Calculations on normal spinel MgIn₂S₄ with r²SCAN yield an average on-site IFC (Mg) of 95 N/m, an average on-site IFC (In) of 126 N/m and an average on-site IFC (S) of 120 N/m.